compound & symmetry & functional & bulk modulus [GPa] \\
\hline
TiWB2 & No. 26 & r2SCAN meta-GGA & 294 \\
MgIrTaO6 & No. 102 & r2SCAN meta-GGA & 201 \\
La4AgGa12 & Im-3m & r2SCAN meta-GGA & 71 \\
MgZn4Se5 & P3m1 & r2SCAN meta-GGA & 61 \\
CaLa14Mg & P4/mmm & r2SCAN meta-GGA & 21 \\
ScAsSe & No. 139 & r2SCAN meta-GGA & 90 \\
BiCoPtO6 & P-31c & r2SCAN+U & 136 \\
InS & Immm & r2SCAN+rVV10 & 42 \\